Computed values

[PBEsol] ordered InP₀.₅As₀.₅ (I4̄2d), (110) face, 8.4 Å thick film: average nearest-neighbour interatomic distance = 2.548 angstrom, vertical distance between the film's topmost and bottommost nuclei = 6.929 angstrom, minimum distance between any two atoms = 2.514 angstrom
[PBE] CuTiO₂ (R3̄m), (112̄0) face, 5.8 Å thick film: vacuum work function = 3.3 eV
[PBE] CaTi₂O₅ (Pmmn), (010) face, 17.6 Å thick film: average nearest-neighbour interatomic distance = 1.883 angstrom, vertical distance between the film's topmost and bottommost nuclei = 16.12 angstrom, minimum distance between any two atoms = 1.710 angstrom
[PBE] PtPdSi₂ (Pmc2₁), (010) face, 18.2 Å thick film: density of states within about 0.2 eV of the Fermi energy = 0.426 states/eV per atom